O interstitial near the polar-face interfaces of SiO2 on 4H-SiC, model 3, 0.3 Å into the 4H-SiC from interface 1, the Si face, (0001), of 4H-SiC against SiO2, bonded to 2 Si at charge 0, bonded to 2 Si at charge -2
functional: HSE06
remark: one site in one model; the defect moves or rebonds away from this site; its depth differs with its charge; this method missed its lab check
transition level above valence band of 4H-SiC (0/-2): 1.61 eV
transition level below conduction band of 4H-SiC (0/-2): 1.52 eV
transition level above valence band of amorphous SiO2 (0/-2): 4.22 eV
transition level below conduction band of amorphous SiO2 (0/-2): 3.25 eV

interstitial C defect in the near-interface region of an Al2O3/4H-SiC(0001) stack, 4.0 Å from interface 2 on the amorphous Al2O3 side, C face (000-1) of 4H-SiC, q = +2: 1 Al + 2 O bonds, q = -4: 5 Al bonds
functional: HISS
remark: one site in one model; the glass itself may hold the carrier; includes a wider rearrangement of the stack; the defect moves or rebonds away from this site; its depth differs with its charge; the same calculation in HSE06 missed its lab check
transition level above valence band of 4H-SiC (-3/-4): 3.35 eV